rhombohedral La2MgTiO6 (lanthanum magnesium titanate) in R-3, No. 148 by r2SCAN => formation energy relative to the convex hull 6 meV atom⁻¹, atomization energy per atom 6.69 eV per atom, mass density 6.10 g cm⁻³
monoclinic ordered K0.5Na0.5PbF3 in P21/c, No. 14 by r2SCAN => formation energy relative to the convex hull 29 meV atom⁻¹, atomization energy per atom 3.97 eV per atom, mass density 5.65 g cm⁻³, formation energy per atom including spin-orbit coupling -2.614 eV per atom